When A15 V<sub>3</sub>Al (110) (terminated by half a layer of V, with V beneath and, on the other side, terminated by half a layer of V, with 2 Al beneath) is calculated with r²SCAN, the mean surface energy is 2.48 J/m² and the mean tensile surface stress averaged over directions is 1.3 N/m.